Al(CH3CH(CH2)CH3)I2 adsorbed on Al-terminated Al3Ti(110) was studied in optB88-vdW//rev-vdW-DF2 (remark: the same calculation in rev-vdW-DF2 missed its lab check on binding energies; an adsorbate has partly split; some starts fell apart, so it may be short-lived), where its ΔG_ads (harmonic approximation, 200 °C, 10 Pa) equals -0.74 eV, its ΔG_ads (harmonic approximation, 300 °C, 10 Pa) equals -0.46 eV and its ΔG_ads (harmonic approximation, 400 °C, 10 Pa) equals -0.17 eV.

Lu_Al substitutional defect at the 180° DW on (11-20) in wz-AlN (wall: armchair IDB, defect charge: 0, wall area per defect: 107 Å²) was studied in r2SCAN+rVV10, where its shortest Lu bond length at the most stable site at the domain wall equals 2.11 Å, its Lu Bader charge at the energetically favoured wall site equals 1.93 e, its shortest bond length of Lu in the energetically favored domain equals 2.11 Å and its Bader partial charge of the lutetium atom in its preferred domain equals 1.93 e.